Simulation summary

Be3Zn5S5Se3 (space group P3m1) by PBEsol -> lowest optical phonon frequency at Γ (imaginary shown as negative) 32.51 cm^-1, mean high-frequency relative permittivity 6.293, zero-frequency electronic refractive index (directional average) 2.509, refractive index difference ne − no 0.013
ordered Cs0.5Na0.5H2N (space group Pm) by PET-OMAD-S (machine-learned potential) -> lowest optical phonon frequency at Γ (imaginary shown as negative) -348.8 cm^-1
SrCa2N2 (space group P-3m1) by PET-OMat-S+D3(BJ) (machine-learned potential) -> lowest optical phonon frequency at Γ (imaginary shown as negative) 92.38 cm^-1, direction-averaged lattice contribution to the thermal conductivity at 300 K 4.299 W/mK, in-plane (⊥ c) lattice thermal conductivity at 300 K 4.464 W/mK, c-axis lattice thermal conductivity at 300 K 3.970 W/mK, average κL at 300 K (isotopically pure) 4.315 W/mK
Ba2Ag5LaSe5S (space group Cm) by PBEsol -> lowest optical phonon frequency at Γ (imaginary shown as negative) 34.71 cm^-1
ScTiRe4 (space group F-43m) by PBEsol -> lowest optical phonon frequency at Γ (imaginary shown as negative) 118.8 cm^-1
lead niobate (space group C2/m), +3% biaxial strain in the (001) plane by HSE06 -> lowest optical phonon frequency at Γ (imaginary shown as negative) 38.53 cm^-1
PtIn2 (space group Fm-3m), +0.75% uniaxial strain along [110] by MACE-MPA-0 (machine-learned potential) -> lowest optical phonon frequency at Γ (imaginary shown as negative) 124.4 cm^-1
karelianite (vanadium trioxide), +2.4% uniaxial strain along [0001] by r²SCAN -> lowest optical phonon frequency at Γ (imaginary shown as negative) 183.2 cm^-1